Simulation summary

N2H4 on Ir(111) precovered with C5HF6O2 (hfac) at 1.9 per nm² (1.61 nm² cell, hfac: hexafluoroacetylacetonate) was studied in optB88-vdW//rev-vdW-DF2 (remark: the same calculation in rev-vdW-DF2 missed its lab check on clean surfaces), where its E_ad (negative = bound) equals -2.34 eV. CF2/GaN(10-10) with Ga–F capping on every top Ga and N–H capping on every top N (molecular adsorption, coverage 1.01 nm⁻²) was studied in RPBE-D3//r²SCAN+rVV10 (remark: not checked against measurements; at best metastable, as a reacted form is lower in r2SCAN+rVV10; a bond of the surface opens), where its energy of adsorption, negative when adsorption is favorable equals -0.55 eV.